First-principles data

Calculations on S$_{3}$SeZn$_{4}$ in Pm (uniaxially strained by -0.75% along [001]) with HSE06@PBE yield a calculated smallest direct gap of 2.952 eV.
With MACE-MPA-0 (machine-learned potential), we obtain for SrEuTi2O6 in I-42m a formation energy of -3.3 eV/atom.
With PBE, we obtain for Si2GeSn in P3m1 (+1.6% uniaxial strain along [11-20]) a volume of 25 Å³/atom.
Calculations on HfSiO4 in Fmmm with PBEsol (remark: doubtful) yield a hole mass (harmonic mean over directions) of 1.797 m_e.
With PBE, we obtain for Al$_{3}$As$_{2}$P in Imm2 (remark: doubtful) an electron effective mass of 0.33 m_e.
Calculations on F$_{5}$Fe$_{4}$O$_{3}$ in Amm2 (uniaxially strained by -2.25% along [010]) with PBE yield a largest spin moment on one atom of 3.543 μB, an energy relative to the unstrained cell of 3.314 meV/atom and a uniaxial stress, positive in tension of -3.800 GPa.
With PET-MAD-S 1.6 (machine-learned potential), we obtain for C$_{3}$Nb$_{2}$Ta in Immm a shear modulus (Hill average) of 123.8 GPa, a Young's modulus (Hill average) of 315.1 GPa, a Poisson's ratio (Hill average) of 0.272, a longitudinal speed of sound in a polycrystal of 6.323 km/s, a transverse speed of sound in a polycrystal of 3.539 km/s and an elastic Debye temperature of 523.0 K.
With AM05, we obtain for spinel tricobalt tetroxide a magnetic moment of 0.0 μB/atom.
With PBEsol, we obtain for LaPt$_{2}$Si in R$\bar{3}$m (uniaxially strained by +2% along [11$\bar{2}$0]) a mean transverse strain of -0.701 %.
Calculations on dhcp aluminum (+1% equibiaxial strain in (0001)) with PET-OMat-S (machine-learned potential) yield an energy relative to the unstrained cell of 1.389 meV/atom and a mean in-plane stress, positive in tension of 1.228 GPa.
Calculations on CdLi$_{3}$ in Fm$\bar{3}$m (same cell size and shape as Li$_{3}$Au) with PBE+D4 yield a bulk modulus of 45 GPa.
With PET-OMAD-S (machine-learned potential), we obtain for W4Mo3 in Fmm2 (-1% biaxial strain in the (001) plane) a volume of 15 Å³/atom.